- tetragonal CaLi2OSe (#123): BLYP calculated energy band gap 2.8 eV
- tetragonal CaGe3Rh (#107): PET-OMAD-S (machine-learned potential) mean atomic volume 19 A^3/atom
- orthorhombic Co2NbZr2 (#71), (001) plane strained biaxially by +3.6%: GGA-PBEsol minimum optical phonon frequency ω_min at the Γ point (imaginary modes negative) 126.5 cm^-1
- InScTe (P4/nmm): TM DOS near EF (about ±0.4 eV) 0.744 states/eV per atom
- rhombohedral AgErS2 (#166): GGA-PBEsol DOS near EF (about ±0.2 eV) 1.488 states/eV per atom, Fermi velocity averaged over the Fermi surface 0.619 10⁵ m/s, spin polarisation near the Fermi level -85.88 %, maximum atom-resolved spin moment 2.682 μ_B
- monoclinic Al2InN4Sc (#10), at 2 gigapascals: HSE calculated direct band gap 3.175 eV
- CaZrP2O8 (P-3m1): DFT-LDA electron effective mass 0.67 mₑ
- rhombohedral CaHMgP (#166): r²SCAN minimum optical phonon frequency ω_min at the Γ point (imaginary modes negative) 125.8 cm^-1
- YScS3 (C2/m): rVV10 formation energy per atom -2.1 eV/atom
- GaMoO4F (P4/nmm), at 12 GPa: GGA-PBEsol calculated energy band gap 3.0 eV
- tetragonal BaCu2S4Si (#121): PBEsol+D3(BJ) minimum optical phonon frequency ω_min at the Γ point (imaginary modes negative) 57.91 cm^-1
- tetragonal Al2Ir3Ta (#123): r²SCAN ρλ product along [001] 13.69 10⁻¹⁶ Ω m²